First-principles data

crystal; case; method; remark; isotropic hf interaction constant a of ⁶⁹Ga [MHz]; axial hyperfine coupling constant b of ⁶⁹Ga (with A∥ = a + 2b) [MHz]
GaN; chromium incorporated on the gallium sublattice, charge 0, spin 3/2, about C1 symmetry, nucleus: Ga with 4 N at 1.95 to 1.96 Å, 3.2 Å from the atom with the most spin, mean of 2 alike; r2SCAN on HSE06 geometries; "the isotropic part lacks core polarization; in a test radical the isotropic part was over 25% off the all-electron value"; 29.2; 1.38